| Compound | Symmetry | System | Theory | Remark | Result |
|---|---|---|---|---|---|
| Pt2Al3 | P-3m1 | - | PBEsol + defect scattering theory | not checked against measurements; this defect holds the excess only below a site fraction of about 1e-07 at 400 °C | dilute-limit defect resistivity per 1 at.% Al excess, compensated by interstitial Al (Al_i) 11.3 micro-ohm cm |
| Al2Sc | Fd-3m | - | PBEsol + defect scattering theory | not checked against measurements | Δρ_0 per at.% excess Al, Al_Sc antisite-compensated, dilute limit 18.5 micro-ohm cm; Δρ_0 per at.% excess Sc, Sc_Al antisite-compensated, dilute limit 36.1 micro-ohm cm |
| tetragonal TiAl3 | I4/mmm | TiAl3 prototype, Pearson symbol tI8 | PBEsol + defect scattering theory | not checked against measurements | Δρ_0 per at.% excess Al, Al_Ti antisite-compensated, dilute limit 28.7 micro-ohm cm; residual resistivity rise per at.% of Ti above stoichiometry, dilute limit, excess Ti replacing Al on the 2b Wyckoff site 7.63 micro-ohm cm |
| cubic AlPt | P2_13 | - | r2SCAN + defect scattering theory | not checked against measurements; this defect holds the excess only above a site fraction of about 3e-06 at 400 °C; only the initial slope, as a whole at.% may add far less; may not be converged with the cell's size | Δρ_0 per at.% excess Al, Al_Pt antisite-compensated, dilute limit 53.9 micro-ohm cm |
| orthorhombic ReAl6 | Cmcm | - | RPBE + defect scattering theory | not checked against measurements; this defect holds the excess only above a site fraction of about 9e-05 at 400 °C; only the initial slope, as a whole at.% may add far less; may not be converged with the cell's size | Δρ_0 per at.% excess Al, Al_Re antisite-compensated, dilute limit 162 micro-ohm cm |
| rhombohedral MoAl5 | R-3c | - | RPBE + defect scattering theory | not checked against measurements | Δρ_0 per at.% excess Al, Al_Mo antisite-compensated, dilute limit 68.7 micro-ohm cm |
| cubic YAl2 | Fd-3m | - | PBEsol + defect scattering theory | not checked against measurements | Δρ_0 per at.% excess Al, Al_Y antisite-compensated, dilute limit 32.4 micro-ohm cm |
| monoclinic AlCu | C2/m | unit cell angle β = 125° | RPBE + defect scattering theory | not checked against measurements; this defect holds the excess only below a site fraction of about 6e-03 at 400 °C | residual resistivity per at.% of excess Al (dilute limit, with Cu vacancy as the compensating defect, at the 4i Cu site whose nearest neighbor is Al at 2.49 Å) 5.18 μΩ cm |
| cubic LuAl2 | Fd-3m | - | PBEsol + defect scattering theory | not checked against measurements | Δρ_0 per at.% excess Al, Al_Lu antisite-compensated, dilute limit 21.7 micro-ohm cm; Δρ_0 per at.% excess Lu, Lu_Al antisite-compensated, dilute limit 36.8 micro-ohm cm |
| ScAl | Pm-3m | - | PBEsol + defect scattering theory | not checked against measurements; this defect holds the excess only above a site fraction of about 1e-03 at 400 °C; may not be converged with the cell's size | Δρ_0 per at.% excess Al, Al_Sc antisite-compensated, dilute limit 7.58 micro-ohm cm |
| Al3Nb | I4/mmm | D022 structure | RPBE + defect scattering theory | not checked against measurements; only the initial slope, as a whole at.% may add far less | residual resistivity per at.% excess Al in the dilute limit, with Nb vacancies as the compensating defect 140 micro-ohm cm |